Computed values

ordered HgSe₀.₅Te₀.₅ (space group R3m)
functional: Stillinger-Weber (force field)
mean atomic volume: 31 Å3/atom